First-principles data

Q: What does r²SCAN+rVV10 give for Cu2CdSiTe2Se2 (space group No. 42) (remark: without LO-TO splitting)?
A: The highest optical phonon frequency at Γ is 382 cm⁻¹.